compound & space group & system & theory & electron work function [eV] \\
\hline
orthorhombic HfTiN & Cmmm, #65 & (100) surface, 13.9 Å film & PBEsol & 3.61 \\